Simulation summary

TiNb2TaCo4Si4 (space group Pmm2) was studied in PET-OMat-S (machine-learned potential), where its Debye temperature derived from elastic moduli equals 400.4 K.
Within PBEsol+DMFT, Ru substituting for Co (5-fold site) in La2RhCo3As4 (space group C222) (1 in 9) is found to have a max. long-lived d moment (PM state) of 0.640 μ_B and a largest instantaneous d-shell moment m_inst of 1.530 μ_B.
A substitutional Cd impurity at the Mg site in tetragonal MgLa₂N₂ (space group I4/mmm, No. 139) (1-in-5 replacement) was studied in HSE06, where its DOS within ~0.4 eV of EF equals 0.249 states/eV per atom.
Within HSE06, a film with its surfaces parallel to the (010) planes of AgAuCuSn (thickness: approx. 9 Å, indexing: ordered cell, substitution: In for outermost Ag) is found to have a DOS within ~0.2 eV of EF of 0.327 states/eV per atom.
rhombohedral HgZn₃S₃Se(112̄0) surface (space group R3m, No. 160) (3.9 Å thick film) was studied in HSE06, where its average nearest-neighbor distance equals 2.305 Å, its vertical distance between the film's topmost and bottommost nuclei equals 2.558 Å and its minimum nearest-neighbour distance equals 2.257 Å.
Within r2SCAN+rVV10, a sheet of In2ZrSe3 (space group P21/m) (1 layer) is found to have a VBM depth below vacuum of 4.4 eV.
Within HSE06, a substitutional Zn impurity at the Ni site in monoclinic CaNi₄Ga₈ (space group C2/m, No. 12) (1-in-8 replacement) is found to have a DOS within ~0.4 eV of EF of 0.256 states/eV per atom.
A substitutional Sr impurity at the K site in orthorhombic CsKSb₃ (space group Fmmm, No. 69) (1-in-6 replacement) was studied in r2SCAN, where its substitution energy E_sub equals -0.8 eV.
A substitutional Al impurity at the Sn site in trigonal IrSn (space group P3̄m1, No. 164) (1-in-18 replacement) was studied in HSE06, where its substitution energy E_sub equals -0.3 eV.
Within HSE06, the (010) surface of Fe2Co2Al7 (space group C2/m) (3.7 Å film) is found to have a total magnetic moment per atom of 0.8 Bohr magnetons per atom.
The (101) surface of SrNi4Ga2 (space group I4/mcm) (10.5 Å film) was studied in r2SCAN, where its average nearest-neighbor distance equals 2.448 Å, its vertical distance between the film's topmost and bottommost nuclei equals 9.668 Å and its minimum nearest-neighbour distance equals 2.276 Å.
Neutral Te on the Ga site in tetragonal In₂GaTe₂Se (space group I4mm, No. 107) (30-atom supercell) was studied in r2SCAN, where its DOS within ~0.4 eV of EF equals 0.385 states/eV per atom.
Within HSE06, monoclinic Ba₂CoB₂O₆(100) surface (space group C2/m, No. 12) (8.3 Å thick film) (remark: not the ground state) is found to have a surface energy of 0.6 J/m^2.
rhombohedral ScRu₂CoGa₄ (space group R3̄m, No. 166) was studied in r2SCAN, where its volume equals 14 Å3/atom.
majindeite (Mg₂Mo₃O₈) was studied in DD-r2SCANH (remark: doubtful: a label or description may not fit the structure that was computed), where its calculated largest Eg near the Fermi energy equals 2.045 eV and its calculated occupied-unoccupied gap equals 2.045 eV.
Within r2SCAN, a neutral Te vacancy (next to 2 Ti and 1 Zr) in a sheet of Zr₂TiTe₆ (27-atom supercell) is found to have a work function Φ of 4.8 eV.